First-principles data

Calculations on Sr8Ca3 [C2/m] with DFT-r2SCAN yield a density of states at the Fermi level of 0.90 per eV per atom. Calculations on Sc6AgAu5 [Cmmm] with DFT-r2SCAN yield a density of states at the Fermi level of 0.62 per eV per atom.